DFT results

| compound | space group | theory | result |
|---|---|---|---|
| LaMnCoGe2 | No. 119 | r²SCAN | stiffness matrix element C11 171 GPa; stiffness matrix element C12 40.7 GPa; stiffness matrix element C13 61.0 GPa; stiffness matrix element C33 152 GPa; stiffness matrix element C44 82.4 GPa; stiffness matrix element C66 68.4 GPa |
| Ru2FeSn | Fm-3m | r²SCAN | stiffness matrix element C11 319 GPa; stiffness matrix element C12 169 GPa; stiffness matrix element C44 124 GPa |
| monoclinic Sm2Mo3O12 | - | r²SCAN | stiffness matrix element C11 103 GPa; stiffness matrix element C12 45.7 GPa; stiffness matrix element C13 95.2 GPa; stiffness matrix element C22 116 GPa; stiffness matrix element C23 45.0 GPa; stiffness matrix element C33 96.2 GPa |
| ZrRhGa5 | No. 123 | r²SCAN | stiffness matrix element C11 203 GPa; stiffness matrix element C12 53.5 GPa; stiffness matrix element C13 88.6 GPa; stiffness matrix element C33 209 GPa; stiffness matrix element C44 52.0 GPa; stiffness matrix element C66 38.4 GPa |
| NdTiO3 | No. 62 | r2SCAN+U | stiffness matrix element C11 232 GPa; stiffness matrix element C12 151 GPa; stiffness matrix element C13 156 GPa; stiffness matrix element C22 268 GPa; stiffness matrix element C23 125 GPa; stiffness matrix element C33 277 GPa |
| Hf3ZrN | No. 8 | r²SCAN | stiffness matrix element C44 46.8 GPa; stiffness matrix element C55 76.6 GPa; stiffness matrix element C66 82.9 GPa; stiffness matrix element C15 -0.3 GPa; stiffness matrix element C25 1.5 GPa; stiffness matrix element C35 -1.8 GPa |
| K2Mn2C12O12·2H2O | No. 14 | r2SCAN+rVV10 | stiffness matrix element C11 65.3 GPa; stiffness matrix element C12 21.6 GPa; stiffness matrix element C13 41.3 GPa; stiffness matrix element C22 54.1 GPa; stiffness matrix element C23 29.4 GPa; stiffness matrix element C33 106 GPa |
| La2NiPdGe4 | No. 38 | r²SCAN | stiffness matrix element C11 151 GPa; stiffness matrix element C12 62.9 GPa; stiffness matrix element C13 84.9 GPa; stiffness matrix element C22 141 GPa; stiffness matrix element C23 70.6 GPa; stiffness matrix element C33 163 GPa |
| Sc2Mg2IrIn6 | No. 123 | r²SCAN | stiffness matrix element C11 133 GPa; stiffness matrix element C12 31.7 GPa; stiffness matrix element C13 54.7 GPa; stiffness matrix element C33 118 GPa; stiffness matrix element C44 48.2 GPa; stiffness matrix element C66 40.9 GPa |
| AgInSnSe4 | Imma | r2SCAN+rVV10 | stiffness matrix element C44 31.1 GPa; stiffness matrix element C55 27.7 GPa; stiffness matrix element C66 8.2 GPa |
| Y4IrAl12 | No. 229 | r²SCAN | stiffness matrix element C11 184 GPa; stiffness matrix element C12 46.3 GPa; stiffness matrix element C44 73.2 GPa |
| Ba3SbO6 | P21/c | r²SCAN | stiffness matrix element C44 31.4 GPa; stiffness matrix element C55 26.4 GPa; stiffness matrix element C66 42.0 GPa; stiffness matrix element C15 -8.1 GPa; stiffness matrix element C25 14.4 GPa; stiffness matrix element C35 -10.3 GPa |
| BaLa4Se5 | No. 12 | r2SCAN+rVV10 | stiffness matrix element C46 -21.8 GPa |
| P2H | C2/m | r2SCAN+rVV10 | stiffness matrix element C46 4.8 GPa |
| NiRhP | No. 129 | r²SCAN | stiffness matrix element C11 312 GPa; stiffness matrix element C12 178 GPa; stiffness matrix element C13 186 GPa; stiffness matrix element C33 451 GPa; stiffness matrix element C44 86.2 GPa; stiffness matrix element C66 106 GPa |
| C16H14O10 | No. 2 | r2SCAN+rVV10 | stiffness matrix element C45 -3.8 GPa; stiffness matrix element C46 -3.8 GPa; stiffness matrix element C56 3.4 GPa |
| Ba2MoO5 | P1 | r²SCAN | stiffness matrix element C45 -1.4 GPa; stiffness matrix element C46 0.0 GPa; stiffness matrix element C56 0.0 GPa |
| Zr2Ti3Ru | No. 166 | r²SCAN | stiffness matrix element C11 203 GPa; stiffness matrix element C12 90.4 GPa; stiffness matrix element C13 99.6 GPa; stiffness matrix element C33 227 GPa; stiffness matrix element C44 40.3 GPa; stiffness matrix element C14 8.3 GPa |
| Ba5Er8Zn4O21 | No. 87 | r²SCAN | stiffness matrix element C16 7.1 GPa |
| La2NiSb2 | No. 194 | r2SCAN+rVV10 | stiffness matrix element C11 118 GPa; stiffness matrix element C12 64.5 GPa; stiffness matrix element C13 53.1 GPa; stiffness matrix element C33 103 GPa; stiffness matrix element C44 50.6 GPa |
| K2Cd2TeO6 | No. 12 | r²SCAN | stiffness matrix element C44 20.7 GPa; stiffness matrix element C55 20.4 GPa; stiffness matrix element C66 44.0 GPa; stiffness matrix element C15 -3.2 GPa; stiffness matrix element C25 3.0 GPa; stiffness matrix element C35 -5.4 GPa |
| K3AlSe3 | No. 14 | r2SCAN+rVV10 | stiffness matrix element C11 37.0 GPa; stiffness matrix element C12 11.2 GPa; stiffness matrix element C13 18.8 GPa; stiffness matrix element C22 29.6 GPa; stiffness matrix element C23 12.1 GPa; stiffness matrix element C33 41.0 GPa |
| BiAu3O6 | C2/m | r²SCAN | stiffness matrix element C44 34.8 GPa; stiffness matrix element C55 37.3 GPa; stiffness matrix element C66 56.0 GPa; stiffness matrix element C15 35.2 GPa; stiffness matrix element C25 -7.4 GPa; stiffness matrix element C35 14.2 GPa |
| Nb2Fe3Ir | No. 166 | r²SCAN | stiffness matrix element C11 295 GPa; stiffness matrix element C12 139 GPa; stiffness matrix element C13 135 GPa; stiffness matrix element C33 361 GPa; stiffness matrix element C44 78.4 GPa; stiffness matrix element C14 12.9 GPa |
| Ca2Zr7O16 | No. 148 | r²SCAN | stiffness matrix element C11 306 GPa; stiffness matrix element C12 124 GPa; stiffness matrix element C13 124 GPa; stiffness matrix element C33 303 GPa; stiffness matrix element C44 99.8 GPa; stiffness matrix element C14 0.7 GPa |
| CaZr4Zn5 | P4/mmm | r²SCAN | stiffness matrix element C11 126 GPa; stiffness matrix element C12 74.1 GPa; stiffness matrix element C13 70.6 GPa; stiffness matrix element C33 134 GPa; stiffness matrix element C44 59.9 GPa; stiffness matrix element C66 72.8 GPa |
| C7H5KO5S | No. 2 | r2SCAN+rVV10 | stiffness matrix element C11 32.6 GPa; stiffness matrix element C12 10.9 GPa; stiffness matrix element C13 18.6 GPa; stiffness matrix element C22 40.7 GPa; stiffness matrix element C23 23.7 GPa; stiffness matrix element C33 75.3 GPa |
| orthorhombic YInO3 | - | r²SCAN | stiffness matrix element C44 51.0 GPa; stiffness matrix element C55 65.9 GPa; stiffness matrix element C66 80.4 GPa |
| CaNi2F6 | No. 162 | r2SCAN+U | stiffness matrix element C11 141 GPa; stiffness matrix element C12 74.3 GPa; stiffness matrix element C13 69.6 GPa; stiffness matrix element C33 97.3 GPa; stiffness matrix element C44 48.4 GPa; stiffness matrix element C15 10.0 GPa |
| La4PdAg3 | Pmm2 | r²SCAN | stiffness matrix element C44 14.2 GPa; stiffness matrix element C55 2.6 GPa; stiffness matrix element C66 16.6 GPa |
| CuC4N10H10Br2 | No. 2 | r2SCAN+rVV10 | stiffness matrix element C11 32.1 GPa; stiffness matrix element C12 11.6 GPa; stiffness matrix element C13 13.4 GPa; stiffness matrix element C22 34.3 GPa; stiffness matrix element C23 9.7 GPa; stiffness matrix element C33 42.1 GPa |
| Ag6Si2O7 | No. 13 | r²SCAN | stiffness matrix element C44 11.9 GPa; stiffness matrix element C55 28.5 GPa; stiffness matrix element C66 11.2 GPa; stiffness matrix element C15 -2.1 GPa; stiffness matrix element C25 -3.9 GPa; stiffness matrix element C35 -9.2 GPa |